PBE gives monoclinic HfP6Sr (space group Cm) a mean distance between the P site and its first-shell neighbors of 2.639 angstrom.
rVV10 predicts that monoclinic AlBP2 (space group C2/m) has a mean distance between the P site and its first-shell neighbors of 2.016 angstrom.